Calculated properties

the I-transfer step from adsorbed MoO2I2 to the Mo(110) surface, MoO2I2* → MoO2I* + I* was studied in harmonic transition-state theory on r²SCAN+rVV10//rev-vdW-DF2 (remark: the same calculation in rev-vdW-DF2 missed its lab check on barriers; a bond is so stretched that an adsorbate may be little more than its pieces; it probably has a faster way to split), where its log10 of the reverse rate constant in s⁻¹ at 300 °C, per site at unit coverages equals 6.5. the reaction Rh(C2H4)2(acac)* + O* → Rh(C2H4)2* + CH3C(O)2CHC(CH3)O* on Rh(211) (acac: acetylacetonate) was studied in harmonic transition-state theory on optB88-vdW//rev-vdW-DF2 (remark: the same calculation in rev-vdW-DF2 missed its lab check on barriers; a pose with a barely broken bond is lower; only an estimate, as no saddle converged), where its log10 of the reverse rate constant in s⁻¹ at 300 °C, per site at unit coverages equals 3.8. SiCl3OCH(CH2N(CH3)2)(CH3)* → SiCl3* + dmap* on the Ni/Si-terminated NiSi(111) surface (dmap: 1-dimethylamino-2-propoxide) was studied in harmonic transition-state theory on RPBE//rev-vdW-DF2 (remark: it probably has a faster way to split; only an estimate, as no saddle converged), where its log10 of the reverse rate constant in s⁻¹ at 300 °C, per site at unit coverages equals -10.2 and its log10 of the fraction of gas-phase collisions with the surface that lead to reaction at 300 °C equals -24.2. MoO2Cl2(ads) → MoO2Cl(ads) + Cl(ads) on Si-terminated tetragonal MoSi2(112) was studied in harmonic transition-state theory on r²SCAN+rVV10//rev-vdW-DF2 (remark: the same calculation in rev-vdW-DF2 missed its lab check on barriers; the surface itself rearranges), where its log10 of the reverse rate constant in s⁻¹ at 300 °C, per site at unit coverages equals 1.2. the reaction Cu(dmap)2* → Cu(CH3N(CH3)CH2CH(CH2)O)(dmap)* + H* on Al-terminated θ-CuAl2(001) (dmap: 1-dimethylamino-2-propoxide) was studied in harmonic transition-state theory on rev-vdW-DF2 (remark: this method missed its lab check on barriers; a bond is so stretched that an adsorbate may be little more than its pieces), where its log10 of the reverse rate constant in s⁻¹ at 300 °C, per site at unit coverages equals 3.3. the reaction SiIOC(CH3)(CHC(CH3)(O))* → acac* + SiI* on Co/Si-terminated CoSi(100) (acac: acetylacetonate) was studied in harmonic transition-state theory on RPBE//rev-vdW-DF2 (remark: the saddle has no imaginary mode on a rigid slab; close to its periodic image, so may depend on the cell's size; the barrier may be too low, as DFT didn't follow the whole path), where its log10 of the reverse rate constant in s⁻¹ at 300 °C, per site at unit coverages equals 5.7. Within harmonic transition-state theory on RPBE//rev-vdW-DF2, the surface reaction Al(CH3)3(ads) + RuCl4(ads) → Al(CH3)3Cl(ads) + RuCl3(ads) on Ru(0001) (remark: a bond is so stretched that an adsorbate may be little more than its pieces; only an estimate, as no saddle converged) is found to have a log10 of the reverse rate constant in s⁻¹ at 300 °C, per site at unit coverages of 6.1. the elementary step Si2H6_ad → 2 SiH3_ad on Si-terminated TaSi2(10-12) was studied in harmonic transition-state theory on rev-vdW-DF2 (remark: this method missed its lab check on barriers; it probably has a faster way to split; no saddle, as the path falls straight to the products), where its log10 of the reverse rate constant in s⁻¹ at 300 °C, per site at unit coverages equals 7.2 and its log10 of the fraction of gas-phase collisions with the surface that lead to reaction at 300 °C equals 0.0. CHCC* → CH* + C2* on Si/CoSi2(111) (Si-terminated substrate, 16.1 added Si/nm²) (simulation cell of 1.12 nm² in the surface plane) was studied in harmonic transition-state theory on rev-vdW-DF2 (remark: this method missed its lab check on clean surfaces' barriers; the barrier may be too high, as the path starts above the reactants' lowest state; the surface itself rearranges; the products may have a lower form, or attract), where its log10 of the reverse rate constant in s⁻¹ at 300 °C, per site at unit coverages equals 6.5. the reaction Pt(CH3)(CO)* → Pt(CH3)* + CO* on Si-terminated PtSi(011) (axes b < a < c) was studied in harmonic transition-state theory on RPBE//rev-vdW-DF2, where its log10 of the reverse rate constant in s⁻¹ at 300 °C, per site at unit coverages equals 7.8. cleavage of hydrogen from surface-bound N(CH3)3, with CH3N(CH2)CH3 and H both staying adsorbed, on Al3Ti(110) terminated by aluminum was studied in harmonic transition-state theory on optB88-vdW//rev-vdW-DF2 (remark: the same calculation in rev-vdW-DF2 missed its lab check on barriers; a lower minimum than the products' lies just after the saddle), where its log10 of the reverse rate constant in s⁻¹ at 300 °C, per site at unit coverages equals 1.9. Within harmonic transition-state theory on RPBE//rev-vdW-DF2, the RuCl2(CO)3* + Al* -> RuCl(CO)3* + AlCl* step on the Al-terminated RuAl(100) slab is found to have a log10 of the reverse rate constant in s⁻¹ at 300 °C, per site at unit coverages of 8.0. the reaction Mo(HF)(NH)* → Mo(NH)* + HF* on Mo/N-terminated β-Mo2N(001) was studied in harmonic transition-state theory on RPBE//rev-vdW-DF2 (remark: the program warned about an electronic state), where its log10 of the reverse rate constant in s⁻¹ at 300 °C, per site at unit coverages equals 11.5. the reaction AlH(CH3)2* → AlH(CH3)* + CH3* on Al/Ni-terminated NiAl(110) precovered with 8.5 CO per nm² (simulation cell of 0.94 nm² in the surface plane) was studied in harmonic transition-state theory on r²SCAN+rVV10//rev-vdW-DF2 (remark: the same calculation in rev-vdW-DF2 missed its lab check on clean surfaces' barriers; the layer rearranges into a higher form than its reference, and a lower one may exist), where its log10 of the reverse rate constant in s⁻¹ at 300 °C, per site at unit coverages equals 11.0. Within harmonic transition-state theory on optB88-vdW//rev-vdW-DF2, the reaction NbH3Cp2* → NbH3(Cp)* + (Cp)* on Si-terminated NbSi2(10-12) (remark: the same calculation in rev-vdW-DF2 missed its lab check on barriers; the surface itself rearranges) is found to have a log10 of the reverse rate constant in s⁻¹ at 300 °C, per site at unit coverages of -2.8. the TiSi(210) surface reaction SiBrCl3* → SiCl3* + Br* (Si-terminated slab, cell edges b < c < a) was studied in harmonic transition-state theory on RPBE//rev-vdW-DF2, where its log10 of the reverse rate constant in s⁻¹ at 300 °C, per site at unit coverages equals -2.7 and its log10 of the fraction of gas-phase collisions with the surface that lead to reaction at 300 °C equals -9.9.